Calculated properties

Q: What does a mean-field microkinetic model on rev-vdW-DF2 (worse than guessing on published processes) give for the NiCl2/AlH3(N(CH3)3) thermal ALD process for Ni2Al3 on Al-terminated Ni2Al3(10-11) (doses: 10 Pa for 2 s then 100 Pa for 10 s, with 5 s purges) (remark: this model missed its lab check; growth may be false or begin too cold, as the functionals may put it too far downhill; growth from the precursor alone may be false; some by-products' volatility is assumed; by-products leave only because the model's crowding weakens their binding; unlimited, CVD-like growth from an endless supply of gas, off the film's composition, with solid C favoured; the amount may depend on the film's assumed reach; the co-reactant alone keeps depositing its own metal)?
A: The net Al growth per cycle (400 °C) is 1.1e+07 atoms/nm² and the net Ni growth per cycle (400 °C) is 50 atoms/nm².